DFT results

- rhombohedral boron subnitride B13N2: PBEsol near-Fermi-level density of states (DOS, window half-width ≈ 0.4 eV) 0.178 states/eV per atom